DFT results

| formula | space group | functional | formation enthalpy [eV per atom] |
|---|---|---|---|
| NaLiZrF6 | P312 | r2SCAN+D3(BJ) | -3.66 |